Formula  Theory  Segregation energy per point defect [eV]  Excess volume [angstrom]
ruthenium (10-15) grain boundary co-doped with carbon (interstitial site 2) and sulfur (tight substitutional site)  PET-MAD (a learned potential)  -1.12  0.576